Calculated properties

Mn₉W₂Zr (space group R3̄m) | DFT (r2SCAN) | N(E_F) with SOC: 0.89 per eV per atom | cohesive energy with SOC: 4.04 eV per atom
Ga₂In₃Au₈ (space group C2/m) | DFT (r2SCAN) | unscreened plasma energy of the conduction electrons: 5.77 eV | minimum Drude plasma frequency over polarization directions: 5.05 eV | lowest plasmon frequency: 10.86 eV | localized surface plasmon resonance quality factor −ε_1/ε_2 at 633 nm: 1.1 | opaque-surface solar absorptance α_sol: 22 % | visible light transmittance of a 10 nm film: 22 %